First-principles data

r2SCAN meta-GGA gives an O atom (bonded to 1 In, 1 Ga and 1 Zn; 3.73 Å from the defect) at interstitial H (charge -1; as a hydroxyl; nearest metals Zn at 2.6 Å, In at 2.6 Å, In at 2.7 Å, Ga at 3.0 Å and Ga at 3.1 Å) in amorphous InGaZnO_x (In/Ga/Zn molar ratio 1/3/2) (remark: such values missed their lab check; a learned potential made the glass; metals trap two of the electrons, and in HSE06 such forms are almost never as stable as charge +1) a C_Q(¹⁷O) of 5.23 MHz and a quadrupole asymmetry parameter η of 0.25. LAK on r2SCAN geometries predicts that an O atom (neighbours In at 2.13 Å (which has 5 O), Zn at 2.14 Å (5 O), In at 2.19 Å (6 O), In at 2.41 Å (6 O); 3.87 Å from the defect) at interstitial H (charge -1; as H on metal; nearest metals In at 2.0 Å, In at 2.1 Å, In at 2.3 Å, Zn at 2.8 Å and Ga at 3.4 Å) in amorphous In-Ga-Zn oxide (In:Ga:Zn = 5:1:3) (remark: such values missed their lab check; a learned potential made the glass; usually not the lowest form at this charge; the sign means little, as η is near 1) has a C_Q(¹⁷O) of -1.06 MHz and a quadrupole asymmetry parameter η of 0.97. r2SCAN meta-GGA gives an O atom (bonded to 3 In and 1 Ga; 3.35 Å from the defect) at an O vacancy (charge +2; the missing O was bonded to 2 In and 2 Ga; nearest metals In at 2.1 Å, Ga at 2.4 Å, Ga at 2.5 Å, In at 2.5 Å and Ga at 3.6 Å) in indium gallium oxide (amorphous, 1 In per 2 Ga) (remark: such values missed their lab check; a learned potential made the glass; the sign means little, as η is near 1) a C_Q(¹⁷O) of 1.79 MHz and a quadrupole asymmetry parameter η of 0.96. LAK on r2SCAN geometries predicts that an O atom (bonded to 3 In and 1 Zn; 3.56 Å from the defect) at interstitial H (charge +1; as a hydroxyl; nearest metals Zn at 2.5 Å, Zn at 2.6 Å, Zn at 2.6 Å, Zn at 2.7 Å and Zn at 2.7 Å) in amorphous In-Zn oxide (In:Zn = 1:1) (remark: such values missed their lab check; a learned potential made the glass; the structure isn't a minimum in HSE06; includes a lasting rearrangement of the glass) has a C_Q(¹⁷O) of 3.24 MHz. LAK on r2SCAN geometries gives an O atom (bonded to 2 In and 1 Ga; 3.45 Å from the defect) at interstitial H (charge +1; as a hydroxyl; nearest metals Zn at 2.6 Å, In at 2.6 Å, In at 2.7 Å, Ga at 3.4 Å and Ga at 3.4 Å) in amorphous InGaZnO4 quenched at 270 K/ps (remark: such values missed their lab check; a learned potential made the glass) a C_Q(¹⁷O) of 5.69 MHz. HSE06 on r2SCAN geometries gives an O atom (bonded to 1 In, 1 Ga and 2 Zn; to 2 In and 2 Zn without the defect; 2.79 Å from the defect) at an O vacancy (charge +2; the missing O was bonded to 1 In and 2 Zn; nearest metals Zn at 2.2 Å, Zn at 2.3 Å, In at 2.4 Å, Zn at 3.1 Å and In at 3.1 Å) in amorphous InGaZnO_x (In/Ga/Zn molar ratio 2/1/3) (remark: such values missed their lab check; a learned potential made the glass) a C_Q(¹⁷O) of -2.76 MHz. r2SCAN with semicore states predicts that an O atom (bonded to 4 Zn at 1.94 to 2.01 Å) in amorphous In-Ga-Zn oxide (In:Ga:Zn = 1:1:2) (defect-free, quenched sample 3) (remark: such values missed their lab check; a learned potential made the glass; the sign means little, as η is near 1) has a C_Q(¹⁷O) of -1.74 MHz. r2SCAN meta-GGA gives an O atom (bonded to 3 In at 2.13 to 2.21 Å) in amorphous In-Ga-Zn oxide (In:Ga:Zn = 4:1:1) (defect-free, quenched sample 1) (remark: such values missed their lab check; a learned potential made the glass) a C_Q(¹⁷O) of 3.47 MHz and a quadrupole asymmetry parameter η of 0.65. LAK on r2SCAN geometries predicts that an O atom (bonded to 2 In and 1 Ga; 3.29 Å from the defect) at an O vacancy holding one H (charge -1; as H on metal; the missing O was bonded to 3 In and 1 Ga; nearest metals In at 1.8 Å, In at 2.4 Å, Ga at 2.6 Å, In at 3.5 Å and In at 3.6 Å) in amorphous InGaZnO_x (In/Ga/Zn molar ratio 2/1/1) (remark: such values missed their lab check; a learned potential made the glass; it may ionize in a larger cell; metals trap two of the electrons, and in HSE06 such forms are almost never as stable as charge +1; includes a lasting rearrangement of the glass) has a C_Q(¹⁷O) of 4.14 MHz. LAK on r2SCAN geometries gives an O atom (bonded to 3 In; 3.63 Å from the defect) at an O vacancy (charge 0; the missing O was bonded to 3 In and 1 Zn; nearest metals In at 1.8 Å, Zn at 2.4 Å, In at 2.6 Å, In at 2.7 Å and In at 3.0 Å) in indium zinc oxide (amorphous, 5 In per 1 Zn) (remark: such values missed their lab check; a learned potential made the glass; it may ionize in a larger cell) a C_Q(¹⁷O) of 4.57 MHz. r2SCAN meta-GGA predicts that an O atom (bonded to 2 Ga and 1 Zn; 3.28 Å from the defect) at an O vacancy (charge 0; the missing O was bonded to 1 In and 2 Ga; nearest metals In at 1.6 Å, Ga at 1.7 Å, Ga at 2.9 Å, In at 3.1 Å and Zn at 3.4 Å) in amorphous In-Ga-Zn oxide (In:Ga:Zn = 1:2:1) (remark: such values missed their lab check; a learned potential made the glass; includes a lasting rearrangement of the glass; the sign means little, as η is near 1) has a C_Q(¹⁷O) of 5.32 MHz and a quadrupole asymmetry parameter η of 0.95. r2SCAN meta-GGA predicts that an O atom (bonded to 2 In and 1 Ga; 2.76 Å from the defect) at an O vacancy holding one H (charge +1; as H on metal; the missing O was bonded to 1 In and 2 Ga; nearest metals Ga at 1.7 Å, In at 2.2 Å, Ga at 2.4 Å, Ga at 2.7 Å and Ga at 3.5 Å) in indium gallium oxide (amorphous, 3 In per 1 Ga) (remark: such values missed their lab check; a learned potential made the glass) has a C_Q(¹⁷O) of 4.71 MHz and a quadrupole asymmetry parameter η of 0.32. HSE06 on r2SCAN geometries predicts that an O atom (bonded to 1 In, 1 Ga and 1 Zn at 1.88 to 2.06 Å) in amorphous In-Ga-Zn oxide (In:Ga:Zn = 3:1:1) (defect-free, quenched sample 1) (remark: such values missed their lab check; a learned potential made the glass) has a C_Q(¹⁷O) of 3.23 MHz. r2SCAN meta-GGA gives an O atom (bonded to 3 Ga; 3.22 Å from the defect) at an O vacancy holding one H (charge -1; as H on metal; the missing O was bonded to 3 Ga; nearest metals Ga at 1.5 Å, Ga at 1.7 Å, Ga at 2.2 Å, Ga at 2.9 Å and Ga at 3.4 Å) in amorphous Ga2O3 (remark: such values missed their lab check; a learned potential made the glass; metals trap two of the electrons, and in HSE06 such forms are almost never as stable as charge +1; includes a lasting rearrangement of the glass) a C_Q(¹⁷O) of 6.09 MHz and a quadrupole asymmetry parameter η of 0.12. HSE06 on r2SCAN geometries gives an O atom (bonded to 4 Zn; 3.04 Å from the defect) at an O vacancy holding one H (charge +1; as H on metal; the missing O was bonded to 1 Ga and 3 Zn; nearest metals Zn at 1.5 Å, Zn at 2.1 Å, Zn at 2.1 Å, Ga at 2.4 Å and Zn at 3.4 Å) in gallium zinc oxide (amorphous, 1 Ga per 5 Zn) (remark: such values missed their lab check; a learned potential made the glass) a C_Q(¹⁷O) of -3.70 MHz. HSE06 on r2SCAN geometries predicts that an O atom (bonded to 3 Ga; 2.99 Å from the defect) at an O vacancy (charge +2; the missing O was bonded to 2 Ga and 2 Zn; nearest metals Ga at 1.8 Å, Ga at 2.4 Å, Zn at 2.5 Å, Zn at 2.8 Å and Zn at 2.8 Å) in gallium zinc oxide (amorphous, 1 Ga per 1 Zn) (remark: such values missed their lab check; a learned potential made the glass; includes a lasting rearrangement of the glass) has a C_Q(¹⁷O) of 5.82 MHz. LAK on r2SCAN geometries gives an O atom (bonded to 3 In and 1 Ga at 1.87 to 2.30 Å) in indium gallium oxide (amorphous, 1 In per 1 Ga) (non-defective cell, melt-quench realization 1) (remark: such values missed their lab check; a learned potential made the glass) a C_Q(¹⁷O) of -1.68 MHz. HSE06 on r2SCAN geometries predicts that an O atom (bonded to 2 In and 2 Zn; to 2 In and 1 Zn without the defect; 3.44 Å from the defect) at interstitial H (charge -1; as a hydroxyl; nearest metals In at 2.4 Å, In at 2.5 Å, Ga at 2.6 Å, Zn at 2.7 Å and Zn at 2.8 Å) in amorphous InGaZnO_x (In/Ga/Zn molar ratio 3/1/2) (remark: such values missed their lab check; a learned potential made the glass; metals trap two of the electrons, and in HSE06 such forms are almost never as stable as charge +1) has a C_Q(¹⁷O) of 2.82 MHz. r2SCAN with semicore states gives an O atom (bonded to 3 In at 2.08 to 2.17 Å) in amorphous InGaZnO_x (In/Ga/Zn molar ratio 10/1/1) (non-defective cell, melt-quench realization 3) (remark: such values missed their lab check; a learned potential made the glass) a C_Q(¹⁷O) of 3.14 MHz. LAK on r2SCAN geometries gives an O atom (neighbours Zn at 2.00 Å (which has 4 O), In at 2.09 Å (5 O), In at 2.20 Å (5 O), In at 2.45 Å (6 O); 2.23 Å from the defect) at an O vacancy (charge +2; the missing O was bonded to 2 In, 1 Ga and 1 Zn; nearest metals Zn at 2.0 Å, In at 2.3 Å, In at 2.4 Å, Ga at 2.5 Å and Ga at 2.7 Å) in amorphous InGaZnO_x (In/Ga/Zn molar ratio 4/2/3) (remark: such values missed their lab check; a learned potential made the glass) a C_Q(¹⁷O) of 2.83 MHz and a quadrupole asymmetry parameter η of 0.49. r2SCAN meta-GGA predicts that an O atom (bonded to 3 In and 1 Zn; 3.55 Å from the defect) at an O vacancy (charge +2; the missing O was bonded to 2 In and 1 Zn; nearest metals Zn at 2.1 Å, In at 2.4 Å, In at 2.4 Å, Zn at 3.0 Å and In at 3.3 Å) in amorphous InGaZnO_x (In/Ga/Zn molar ratio 5/1/6) (remark: such values missed their lab check; a learned potential made the glass; includes a lasting rearrangement of the glass) has a C_Q(¹⁷O) of -2.03 MHz and a quadrupole asymmetry parameter η of 0.79. r2SCAN meta-GGA predicts that an O atom (bonded to 4 In at 2.23 to 2.33 Å) in amorphous InGaZnO_x (In/Ga/Zn molar ratio 3/2/1) (non-defective cell, melt-quench realization 1) (remark: such values missed their lab check; a learned potential made the glass) has a C_Q(¹⁷O) of -1.82 MHz and a quadrupole asymmetry parameter η of 0.67. r2SCAN meta-GGA predicts that an O atom (neighbours Zn at 1.91 Å (which has 4 O), Ga at 1.95 Å (6 O), Ga at 1.97 Å (4 O); 2.42 Å from the defect) at interstitial H (charge -1; as H on metal; nearest metals In at 1.8 Å, Ga at 1.9 Å, Zn at 3.3 Å, In at 3.4 Å and In at 3.4 Å) in amorphous In-Ga-Zn oxide (In:Ga:Zn = 2:2:1) (remark: such values missed their lab check; a learned potential made the glass; usually not the lowest form at this charge; includes a lasting rearrangement of the glass) has a C_Q(¹⁷O) of 5.07 MHz and a quadrupole asymmetry parameter η of 0.70. HSE06 on r2SCAN geometries gives an O atom (bonded to 1 In and 3 Zn; 3.06 Å from the defect) at an O vacancy (charge 0; the missing O was bonded to 3 In and 1 Zn; nearest metals In at 2.0 Å, In at 2.0 Å, In at 2.7 Å, Zn at 2.7 Å and Zn at 2.9 Å) in indium zinc oxide (amorphous, 1 In per 3 Zn) (remark: such values missed their lab check; a learned potential made the glass; it may ionize in a larger cell; the sign means little, as η is near 1) a C_Q(¹⁷O) of 3.43 MHz.